{"compound": "MgZnZrTiN₄", "space_group": "No. 10", "method": "PET-MAD-S 1.6 (machine-learned potential)", "shear modulus (VRH average) [GPa]": 122.7, "VRH-averaged elastic modulus E [GPa]": 302.8, "highest Γ-point phonon frequency of the simulation cell [cm⁻¹]": 682.0, "Poisson's ratio (Voigt–Reuss–Hill average)": 0.234, "longitudinal wave velocity of the polycrystalline aggregate [km/s]": 7.961, "shear sound speed (polycrystalline) [km/s]": 4.692}